First-principles data

crystal; symmetry; theory; result
Sc2TaNbO8; Immm; PBEsol; energy of formation -3.2 eV/atom
tetragonal Ca2 O6 Ru1 Ti1; P4/mmm, no. 123; MACE-MPA-0 (machine-learned potential); volume 12 Å³/atom